Simulation summary

bare monoclinic ZrO2(-111), Cl atom (bonded to Mo; Cl-Mo 2.29 Å) of intact adsorbed MoOCl4, coverage 0.75 per nm²
functional: PBEsol ΔSCF on r²SCAN+rVV10 geometries
remark: not checked against measurements; partly dissociated, with a bond stretched by over 18%; less sure, as electrons probably drifted into a level that the hole pulls down
Cl 2p3/2 XPS chemical shift referenced to the Cl atom bonded to Mo in the free MoOCl₄ molecule: -2.19 eV

fluorinated wurtzite ZnO(10-10), with 11.9 F per nm², Cl atom (in AlCl2; bonded to Al; Cl-Al 2.08 Å) of reacted AlCl3 (split into AlCl2 (on F and O) and Cl (on Zn)), coverage 0.75 per nm²
functional: r²SCAN ΔSCF on r²SCAN+rVV10 geometries
remark: not checked against measurements; the surface is metastable, as it has a lower form; other products may be lower
Cl 2p3/2 XPS chemical shift referenced to the Cl atom bonded to Al in the free AlCl₃ molecule: -1.30 eV
initial-state component of the Cl 2p3/2 binding energy shift with respect to Cl bound to Al in gaseous AlCl₃: -0.29 eV
final-state relaxation contribution to the Cl 2p3/2 chemical shift from chlorine bonded to aluminum in the free AlCl₃ molecule: -1.01 eV

adsorbate-free Pt(111), Cl atom (in Cl3Ti; bonded to Ti, and to Pt of the surface; one of 2 alike) of the adsorbed product of the step TiCl4 → TiCl3* + Cl*, at a coverage of 0.94/nm²
functional: PBEsol ΔSCF on r²SCAN+rVV10 geometries
remark: not checked against measurements; the program warned about the relaxation's electronic state; the product may have lower forms
ΔBE(Cl 2p3/2) vs. Cl bonded to Ti in TiCl₄(g) (adsorbate-free surface work function Φ added): -1.96 eV

bare InP (110) substrate, Cl atom (in Cl5Si2; bonded to Si; one of 5 alike) of reacted Si2Cl6 (split into Cl5Si2 (on P) and Cl (on In)), at a coverage of 0.68/nm²
functional: HSE06 ΔSCF on r²SCAN+rVV10 geometries
remark: not checked against measurements; other products may be lower
Cl 2p3/2 XPS chemical shift referenced to the Cl atom bonded to Si in the free Si₂Cl₆ molecule: -1.59 eV

adsorbate-free Cu(100), Cl atom (bonded to B, and to Cu of the surface; one of 2 alike) of intact adsorbed BCl3, at a coverage of 0.99/nm²
functional: RPBE ΔSCF on r²SCAN+rVV10 geometries
remark: not checked against measurements
ΔBE(Cl 2p3/2) vs. Cl bonded to B in BCl₃(g) (adsorbate-free surface work function Φ added): -3.17 eV

SiO₂ (amorphous, dried, strained and exposed Si, free OH: 1.4/nm²), Cl atom (bonded to Ta; one of 5 alike) of intact adsorbed TaCl5, at a coverage of 0.69/nm²
functional: HSE06 ΔSCF on r²SCAN+rVV10 geometries
remark: not checked against measurements; one small patch, and a learned potential made the glass; the surface is metastable, as it has a lower form; at best metastable, as a reacted form is lower; a bond of the surface opens
Cl 2p3/2 CLS relative to gas-phase TaCl₅ (Cl bonded to Ta, averaged over 5 atoms): -2.83 eV

bare TiN(100), Cl atom (bonded to W, and to Ti of the surface; Cl-W 2.41 Å, Cl-surface Ti 2.43 Å; one of 2 alike) of intact adsorbed WOCl4, coverage 0.86 per nm²
functional: r²SCAN ΔSCF on r²SCAN+rVV10 geometries
remark: not checked against measurements
ΔBE(Cl 2p3/2) vs. Cl bonded to W in WOCl₄(g) (adsorbate-free surface work function Φ added): -3.97 eV
Cl 2p3/2 BE shift, initial-state part (adsorbate-free surface WF added, reference: Cl bonded to W in gas-phase WOCl₄): -1.86 eV
Cl 2p3/2 BE shift due to final-state effects, referenced to Cl bound to W in WOCl₄ vapor (WF of the adsorbate-free surface added to the BE): -2.11 eV

adsorbate-free Ti(0001), Cl atom (in Cl4W; bonded to W, and to 2 Ti of the surface; one of 4 alike) of the adsorbed product of the step WCl5 → WCl4* + Cl*, at a coverage of 0.84/nm²
functional: PBEsol ΔSCF on r²SCAN+rVV10 geometries
remark: not checked against measurements; the product may have lower forms
ΔBE(Cl 2p3/2) vs. Cl bonded to H in HCl(g) (adsorbate-free surface work function Φ added): -3.13 eV

pristine (010) facet of β-phase Ga₂O₃, Cl atom (in Cl2Si; bonded to Si; one of 2 alike) of reacted SiCl4 (split into Cl2Si (on O) and 2 × Cl (on Ga)), at a coverage of 0.73/nm²
functional: r²SCAN ΔSCF on r²SCAN+rVV10 geometries
remark: not checked against measurements; the surface is metastable, as it has a lower form; other products may be lower
Cl 2p3/2 XPS chemical shift referenced to the Cl atom bonded to Si in the free SiCl₄ molecule: -1.11 eV
initial-state component of the Cl 2p3/2 binding energy shift with respect to Cl bound to Si in gaseous SiCl₄: -0.06 eV
final-state relaxation contribution to the Cl 2p3/2 chemical shift from chlorine bonded to silicon in the free SiCl₄ molecule: -1.05 eV

OH- and H-passivated Si(100)-2×1 (one of each per dimer, OH lining one side of the row and H the other), Cl atom (bonded to Si of the surface) of reacted SnCl4 (split into Cl3Sn (on Si) and Cl (on Si)), at a coverage of 0.85/nm²
functional: HSE06 ΔSCF on r²SCAN+rVV10 geometries
remark: not checked against measurements; the surface is metastable, as it has a lower form; other products may be lower
Cl 2p3/2 XPS chemical shift referenced to the Cl atom bonded to Sn in the free SnCl₄ molecule: -2.57 eV

clean rutile TiO₂(110), Cl atom (bonded to Ti of the surface) of reacted MoO2Cl2 (split into ClMoO2 (on O and Ti) and Cl (on Ti)), at a coverage of 0.87/nm²
functional: HSE06 ΔSCF on r²SCAN+rVV10 geometries
remark: not checked against measurements; other products may be lower
Cl 2p3/2 XPS chemical shift referenced to the Cl atom bonded to Mo in the free MoO₂Cl₂ molecule: -2.57 eV

clean CoSi₂(111) with the surface stacking sequence Si/Co/Si, Cl atom (bonded to P; one of 3 alike) of intact adsorbed PCl3, at a coverage of 0.91/nm²
functional: RPBE ΔSCF on r²SCAN+rVV10 geometries
remark: not checked against measurements; at best metastable, as a reacted form is lower
ΔBE(Cl 2p3/2) vs. Cl bonded to P in PCl₃(g) (adsorbate-free surface work function Φ added): -2.24 eV

adsorbate-free Al(111), Cl atom (bonded to Si, and to Al of the surface; one of 2 alike) of intact adsorbed SiHCl3, at a coverage of 0.91/nm²
functional: r²SCAN ΔSCF on r²SCAN+rVV10 geometries
remark: not checked against measurements; partly dissociated, with a bond stretched by over 18%; at best metastable, as a reacted form is lower
ΔBE(Cl 2p3/2) vs. Cl bonded to Si in SiHCl₃(g) (adsorbate-free surface work function Φ added): -3.80 eV
Cl 2p3/2 BE shift, initial-state part (adsorbate-free surface WF added, reference: Cl bonded to Si in gas-phase SiHCl₃): -0.86 eV
Cl 2p3/2 BE shift due to final-state effects, referenced to Cl bound to Si in SiHCl₃ vapor (WF of the adsorbate-free surface added to the BE): -2.94 eV

OH- and H-passivated Ge(100)-2×1 (one of each per dimer, OH lining one side of the row and H the other), Cl atom (in Cl3Si; bonded to Si; one of 3 alike) of the adsorbed product of the step O-H* + SiCl4 → O-SiCl3* + HCl, at a coverage of 0.78/nm²
functional: HSE06 ΔSCF on r²SCAN+rVV10 geometries
remark: not checked against measurements; the product may have lower forms
Cl 2p3/2 XPS chemical shift referenced to the Cl atom bonded to Si in the free SiCl₄ molecule: -1.64 eV

bare GaAs(110), Cl atom (in Cl3Ti; bonded to Ti; one of 3 alike) of the adsorbed product of the step TiCl4 → TiCl3* + Cl*, coverage 0.74 per nm²
functional: HSE06 ΔSCF on r²SCAN+rVV10 geometries
remark: not checked against measurements; the product may have lower forms; less sure, as electrons probably drifted into a level that the hole pulls down
Cl 2p3/2 XPS chemical shift referenced to the Cl atom bonded to Ti in the free TiCl₄ molecule: -1.61 eV

Ru(0001), with a quarter layer of O in hcp hollows (2×2), Cl atom (bonded to W, and to 2 Ru of the surface) of intact adsorbed WCl5, coverage 0.99 per nm²
functional: PBEsol ΔSCF on r²SCAN+rVV10 geometries
remark: not checked against measurements
ΔBE(Cl 2p3/2) vs. Cl bonded to H in HCl(g) (adsorbate-free surface work function Φ added): -2.98 eV